compound  space group  theory  highest polar LO phonon frequency [cm^-1]
AlCuCOCl4  P-1  r2SCAN and r2SCAN+rVV10  2177